DFT results

We ran HSE06 at r2SCAN's lattice on H_{i} in C (Fd-3m) (D3d configuration in charge state -1) and found that its average distance between the defect H atom and 2 neighboring C atoms is 1.165 Å.